{"compound": "vacancy-ordered double perovskite rubidium hexabromotitanate(IV)", "system": "V_Rb⁰ center, simulation box of 36 atoms", "method": "r²SCAN", "largest atomic spin magnetic moment [Bohr magnetons]": 0.038}